Simulation summary

Task: estimate the DFT (r2SCAN) result for a Ga atom (bonded to 4 O; 3.63 Å from the defect) at an O vacancy (charge +2; the missing O was bonded to 1 In, 1 Ga and 2 Zn; nearest metals Zn at 1.9 Å, Ga at 2.4 Å, Zn at 2.5 Å, In at 2.6 Å and Ga at 3.4 Å) in am-InGaZnO₄ (remark: not checked against measurements; a learned potential made the glass; includes a lasting rearrangement of the glass; without the cell's charged background, about 0.2 eV higher per unit of positive charge; with the core hole its sign may differ).
Answer: initial-state chemical shift of the Ga 1s binding energy from its mean in the defect-free film 0.03 eV and initial-state Ga 1s core-level binding energy shift relative to the same atom in the defect-free structure -0.08 eV